## cubic silicon diarsenide(110) surface, top layer As, then Si2As2
DFT (r2SCAN) results
isotropic surface stress f (tensile positive): 0.6 N/m

## YbSn(100) surface in P4/mmm, top layer half a layer of Sn, then Yb
DFT (r2SCAN) results
isotropic surface stress f (tensile positive): -0.5 N/m

## χ-WCo3(10-11) surface, top layer 2 Co, then WCo
DFT (r2SCAN) results
isotropic surface stress f (tensile positive): 2.7 N/m

## dicesium chromium tetrachloride(001) surface in I4/mmm, top layer CsCl, then CrCl2
r²SCAN+rVV10 results
isotropic surface stress f (tensile positive): 0.0 N/m

## La2Ni2Al(100) surface in C2/c, top layer La, then Ni
DFT (r2SCAN) results
isotropic surface stress f (tensile positive): 1.3 N/m

## orthorhombic BaSi2 in Pnma, (001) surface, ending in Ba over 2 Si
DFT (r2SCAN) results
isotropic surface stress f (tensile positive): 0.2 N/m

## ordered Sr0.5Ca0.5O2(10-2) surface in C2, top layer O, then O and SrCa
DFT (r2SCAN) results
isotropic surface stress f (tensile positive): -0.5 N/m

## LiErGe(10-10) surface in P-62m, top layer Er, then Ge
DFT (r2SCAN) results
isotropic surface stress f (tensile positive): -0.1 N/m

## L12 ScIr3 in Pm-3m, (100) surface, ending in half a plane of Ir over ScIr
DFT (r2SCAN) results
isotropic surface stress f (tensile positive): 1.4 N/m

## ScCu4Sn in F-43m, (110) surface, ending in half a plane of Cu over ScCu2Sn
DFT (r2SCAN) results
isotropic surface stress f (tensile positive): 2.0 N/m

## columbite calcium metaniobate(100) surface, top layer half a layer of Ca, then O
DFT (r2SCAN) results
isotropic surface stress f (tensile positive): -1.7 N/m

## LaSn(001) surface in Cmcm, top layer LaSn, then LaSn
DFT (r2SCAN) results
isotropic surface stress f (tensile positive): 1.6 N/m

## SrSnP(100) surface in P4/nmm, top layer half a layer of SrSnP, then SrSnP
r²SCAN+rVV10 results
isotropic surface stress f (tensile positive): 0.3 N/m

## Gd5Ru2O12(100) surface in C2/m, top layer 2 Gd, then 2 O
DFT (r2SCAN) results
isotropic surface stress f (tensile positive): 0.3 N/m

## Ta2S3(10-1) surface in P2_1/m, top layer S, then S and S
DFT (r2SCAN) results
isotropic surface stress f (tensile positive): 0.6 N/m

## Yb2Sn(0001) surface in P6_3/mmc, top layer half a layer of Yb, then YbSn
DFT (r2SCAN) results
isotropic surface stress f (tensile positive): 0.3 N/m